reaction Ru(C2H5)Cp(CO)2* → RuCp(CO)2* + C2H5* on Ru(0001) by rev-vdW-DF2 (remark: this method missed its lab check) → ETS − EIS, with the adsorbed reactant as initial state 0.44 eV, ETS relative to the gas-phase reactant -2.37 eV
MoI2* dissociation to MoI* + I* at the (111) surface of molybdenum by RPBE//rev-vdW-DF2 → ETS − EIS, with the adsorbed reactant as initial state 0.40 eV
C atom detachment from a C6* chain to give CCCCC* + C* on Ir(111), chain-C6: a chain of bare carbon atoms by RPBE//rev-vdW-DF2 → ETS − EIS, with the adsorbed reactant as initial state 1.54 eV
ring-opening reaction of cyclo[CCCH(O)CHCHCH]* to adsorbed CHCHCHCCCHO over Rh(211) by rev-vdW-DF2 (remark: this method missed its lab check) → ETS − EIS, with the adsorbed reactant as initial state 0.90 eV